Simulation summary

a shorted parallel-plate capacitor made of (0001)-oriented WZ Ga₀.₆₇Sc₀.₃₃N and (111)-oriented, nitrogen-terminated TaN electrodes (abrupt single-domain model, film of 8 cation layers, zigzag-chain ordering of the minority cation, NaCl-type TaN coherently strained to the film, at the interface where P points from the electrode into the film) was studied in r2SCAN+rVV10 (remark: not checked against measurements; the electrode is strained by up to 6.5%; an electrode reconstructed), where its 2D density of Sc(film)···Ta(electrode) close contacts equals 7.0 per nm², its min. contact length (film Sc to electrode Ta) equals 3.23 Å, its avg. contact length, film Sc to electrode Ta equals 3.23 Å, its 2D density of Ga(film)···Ta(electrode) close contacts equals 14.1 per nm², its min. contact length (film Ga to electrode Ta) equals 3.29 Å and its avg. contact length, film Ga to electrode Ta equals 3.32 Å.